Computed values

Task: estimate the B3LYP-D4/C-PCM result for the first transition state in the aqueous oxidation of the Al-As bond of Al(OH)2(H2O)-AsH2 (a cluster model of AlAs) by H2O2 (3 further explicit waters, etchant at 1 mol/L, multistep oxidation; at this point: Al-O forms).
Answer: r(Al–As_leaving) 2.459 Å, magnitude of the imaginary vibrational frequency 58 cm^-1, incipient Al–O bond length 2.735 Å and angle between the incoming and leaving groups at the reaction center 82 degrees